First-principles data

Compound  Space group  System  Functional  Remark  Result
GaZn$_{2}$Cu  Pmm2  -  r²SCAN+rVV10  -  shear modulus 40 GPa; E 106 GPa
Be$_{9}$Si$_{3}$N$_{10}$  Pm  -  DD-r²SCANH  -  energy by which the lowest direct gap exceeds the band gap with the DD-r2SCANH functional 0.10 eV
Sn$_{3}$CsSiB$_{7}$N$_{7}$F$_{11}$  P1  -  HSE06, of the electrons alone, at long wavelengths  -  refraction index 1.584; birefringence Δn 0.205
CrAl$_{18}$Y$_{9}$Ca$_{3}$SiO$_{48}$  P1  -  r²SCAN+U  the magnetic order is undecided  site magnetic moment (max.) 1.04 μB; μ_0M_s 0.01 T; energy of the lowest non-ferromagnetic order relative to the ferromagnetic state 0.0 meV per magnetic atom
Zn$_{2}$Sb$_{3}$As  P2$_{1}$/c  -  r²SCAN  -  B$_{0}$ 47 GPa
Pd$_{3}$CaB  Pm$\bar{3}$m  -  r²SCAN  -  volume 15.6 Å3/atom
CuLiB$_{3}$N$_{3}$I$_{2}$  P2  -  r²SCAN+rVV10  -  total magnetic moment per atom 0.00 Bohr magnetons per atom
Sc2CF  R-3m  -  PBEsol  -  volume 12.7 Å3/atom
Zr$_{5}$Lu$_{8}$O$_{22}$  Amm2  -  r²SCAN0  without LO-TO splitting  highest-frequency Γ mode without LO–TO splitting 867 cm⁻¹
Si$_{3}$F$_{10}$  Pm  gap: HSE06, wavelength: 589, thickness: 500  r²SCAN with independent particles and HSE06's gap, at 589 nm  -  refractive index at 589 nm (for photon energies below the direct gap) 1.36; birefringence at 589 nm (if below the direct band gap) 0.184
Nb$_{3}$FrO$_{8}$  R$\bar{3}$c  -  HSE06  -  total magnetic moment per atom 0.00 Bohr magnetons per atom
Li$_{2}$RbI$_{2}$Br  Imm2  -  r²SCAN+rVV10  -  density 3.45 g/cm3; energy above the convex hull of competing phases 31 meV/atom
BiSnAsTe  R3m  -  r²SCAN  -  formation enthalpy -0.14 eV per atom
Ag3Au3Nb2Te8  R3m  temperature: 300  derived from AMSET without the carriers' screening of phonons (r²SCAN's bands fitted to HSE06's, with spin-orbit coupling), and from the phonons' Boltzmann equation (r²SCAN+rVV10)  -  figure of merit zT at 300 K and optimal hole doping, with κ$_{l}$ from first principles 0.21
Bi$_{2}$SnGa$_{2}$  I4/mmm  -  r²SCAN+rVV10  -  volume 25.8 Å3/atom
RhAlCu$_{2}$O$_{4}$  P$\bar{3}$m1  -  r²SCAN+U  -  total magnetic moment per atom 0.00 Bohr magnetons per atom